Simulation summary

Calculations on HoPdGe (Imm2) with r2SCAN yield a density of states at the Fermi level of 0.36 per eV per atom. Calculations on Au3SiP7 (P2_1/m) with r2SCAN yield a density of states at the Fermi level of 0.022 per eV per atom. Calculations on DyHg (Pm-3m) with r2SCAN yield a density of states at the Fermi level of 0.72 per eV per atom. Calculations on Cr2Ni9Sb (P4/mmm) with r2SCAN yield a density of states at the Fermi level of 0.84 per eV per atom.